Al3SbAs2 (P-3m1), ordered, space group P3m1, 17% unlike pairs
functional: DFT-LDA
remark: doubtful: it includes the strain energy of another functional's geometry
energy relative to the P-3m1 ordering with 33% unlike pairs: 6.741 meV/atom